Calculated properties

Calculations on MnNi4Ge (C2/m, #12) with PBEsol+DMFT yield a calculated energy band gap of 0.00 eV.
Calculations on HgGa4P4Se (R3m, #160) with HSE06 yield a calculated minimum vertical band gap of 1.638 eV.
Calculations on P on the S site (site 1 of 4) in ordered Hf0.6Zr0.4S1.6Te0.4 (P-3m1, #164) (1 in 32) with r²SCAN+D3(BJ) yield a ΔE_sub of 1.98 eV.
Calculations on Ta2Pd (Fmmm, #69) with r²SCAN yield an a-axis length of 3.642 angstrom, a lattice constant b of 4.291 angstrom, a lattice constant c of 12.86 angstrom, a density of 15.48 g cm⁻³, a mean nearest-neighbour (NN) spacing of 2.779 angstrom and a minimum distance between any two atoms of 2.779 angstrom.
Calculations on the (110) facet of HgGeSb2 (I-42d, #122) (11.2 Å film) with PBEsol yield an electron affinity (EA) of 4.35 eV.
With optPBE-vdW, we obtain for the (100) facet of LaNi9In2 (P4/mbm, #127) (4.1 Å film) (remark: doubtful: it includes the strain energy of another functional's geometry) a specific surface energy of 1.67 J/m^2.
Calculations on La on the Pu site in PuCl3 (P6_3/m, #176) (1 in 6) with LDA+U (remark: doubtful) yield a DOS near E_F (about ±0.4 eV) of 0.229 states/eV per atom and a spin polarization ratio near the Fermi energy of 100 %.
Calculations on the (11-20) facet of BaPdAs (P-6m2, #187) (6.5 Å film) with rev-vdW-DF2 yield a vacuum work function of 3.28 eV.
With r²SCAN, we obtain for ScNbO4 (C2/c, #15) an effective mass of electrons of 1.54 mₑ.
With r²SCAN+D3(BJ), we obtain for a neutral Pd vacancy defect in Ca2Pt3PdAl4 (P-4m2, #115) (40-atom cell) a DOS near E_F (about ±0.4 eV) of 0.421 states/eV per atom.
With HSE12, we obtain for the (10-10) facet of La6AlSb2 (P-62m, #189) (14.7 Å film) a calculated energy band gap of 0.00 eV.
With MS1, we obtain for NbPd3Au5 (Imm2, #44) (remark: doubtful: it includes the strain energy of another functional's geometry) a ΔE_mix vs. I4/mmm NbPd8 and I4/mmm NbAu8 of -72.48 meV per atom.
With MS-PBEl, we obtain for TiNbMo2 (Fm-3m, #225) (remark: doubtful: it includes the strain energy of another functional's geometry) an E_f of -0.09 eV per atom.
Calculations on a neutral Co vacancy in Ac2CoCuO6 (C2/m) (40-atom cell) with HSE06 yield a highest spin moment of any atom of 1.288 μB.
Calculations on Mg3HgZn2Te6 (P3m1, #156) with r²SCANh yield a calculated widest DOS gap near the Fermi level E_F of 1.637 eV and a calculated HOMO-LUMO gap of 1.637 eV.
With PBEsol, we obtain for the (11-20) facet of Ba4Rh2AuZn (P-6m2, #187) (4.5 Å film) a vacuum work function of 2.64 eV.
Calculations on the (010) facet of Na2CN2 (C2/m, #12) (4.9 Å film) with HSE06 yield a specific surface energy of 0.29 J/m^2.
With LDA, we obtain for a neutral Na vacancy defect in Na2AgCl3 (I4/mmm, #139) (30-atom cell, from the pure elements) (remark: doubtful: it includes the strain energy of another functional's geometry) an E_form of 3.80 eV.
With HSE06, we obtain for Ba3Zr2PbO9 (P-3m1, #164) a calculated widest DOS gap near the Fermi level E_F of 4.401 eV and a calculated HOMO-LUMO gap of 4.401 eV.
With PBEsol+DMFT, we obtain for Ti5V3Al2N6 (P3m1, #156) a largest long-lived d-shell local moment in the paramagnetic state of 0.874 μB and a maximum equal-time d-shell moment of 1.955 μB.
With HSE06, we obtain for the (11-20) facet of KBaSb (P6_3/mmc, #194) (8.9 Å film) a calculated energy band gap of 0.60 eV.
With HSE06+D3, we obtain for an isolated sheet of Ti2SnPtSe8 (C2/m, #12) (1 layer) a VBM depth below vacuum of 5.75 eV.
Calculations on La2Rh3Al (R-3m, #166) with optB88-vdW yield a DOS near E_F (about ±0.4 eV) of 0.432 states/eV per atom.
Calculations on a slab model of the (001) surface of ZnInGa (about 12 Å thick (on the ordered crystal's own axes)) with r²SCAN (remark: doubtful) yield a DOS near E_F (about ±0.2 eV) of 0.353 states/eV per atom.
Calculations on the (11-20) facet of anti-CdCl2-type Cs2O (8.3 Å film) with PBEsol yield a specific surface energy of 0.19 J/m^2.
With r²SCAN, we obtain for Zr substituting for Hf in Hf2CN4 (P-3m1) (1 in 8) an a-axis length of 3.519 angstrom, a lattice constant c of 8.041 angstrom, an average distance from the dopant site to its 4 nearest neighbors of 2.118 angstrom and a relative change in volume per atom of 0.274 %.
Calculations on Mg2Hg2Zn3S7 (Cm, #8) with PBEsol yield an orientationally averaged effective hole mass (harmonic average) of 0.403 mₑ.
Calculations on Cu on the Pd site (site 4 of 7) in Pt5Pd7 (Cm, #8) (1 in 21) with PBEsol yield a DOS near E_F (about ±0.4 eV) of 1.546 states/eV per atom.
Calculations on Cu2HfSeS2 (P2_1/m, #11) with r²SCAN yield a volume per atom of 20.2 Å^3/atom.
Calculations on Na2IrO4 (C2/m, #12) with r²SCAN yield a magnetic moment of 0.14 μ_B/atom.
With r²SCAN, we obtain for O on the Cl site (4-fold site) in Rb2AgBiCl6 (I4/m, #87) (1 in 18) a ΔE_sub of 1.62 eV.
Calculations on the (10-10) facet of TiCoAl (P6_3/mmc, #194) (10.8 Å film) with SG4 yield a DOS near E_F (about ±0.2 eV) of 0.536 states/eV per atom.